## Ni<sub>12</sub>FeMn<sub>3</sub> (Cmmm), neutral Mn monovacancy (site 1 of 2), 32-atom cell, from the pure elements
r2SCAN results
formation energy: 2.9 eV